Calculated properties

Compound	Case	Functional	Ga-P Wiberg bond order (bond to the leaving group)	Intrinsic atomic orbital charge on the central Ga [e]	Intrinsic atomic orbital charge on the leaving P [e]
the third transition state in the aqueous cleavage of the Ga-P bond of Ga(OH)2(H2O)-PH2 (a cluster model of GaP) by H3PO4	6 further explicit waters, etchant at 1 mol/L, a path on which the metal first binds the new group; at this point: Ga-P breaks	ωB97M-V/SMD//B3LYP-D4	0.23	1.26	0.14